cubic BiCs₂Fr (space group Fm-3m) | HSE06 | calculated band gap: 0.69 eV
orthorhombic ScY₇O₁₂ (space group I2₁2₁2₁) | r²SCAN | calculated band gap: 4.70 eV
trigonal PtTl₂F₆ (space group P-3m1) | PBE | calculated band gap: 2.31 eV
orthorhombic ZnCa (space group Cmcm) | r2SCAN+rVV10 | calculated band gap: 0.00 eV